- gaseous GeH3(OtBu)⁻, doublet, anion of: (tert-butoxy)germane: ωB97X-D3(BJ) (remark: the ion is at best metastable) largest H-Ge-O angle 163 degrees